First-principles data

* initially adsorbate-free Cu(111) slab with S added at an areal density of 13.7 nm⁻², recoil ejection of S from the surface, single recoil event of 7.492 eV, outermost S knocked outward at 0° to the surface normal, 4 S-Cu bonds to the substrate, 0.66 nm² supercell at 0 K: r2SCAN molecular dynamics backward pull on the S atom 127.1 fs into the trajectory 0.21 eV/Å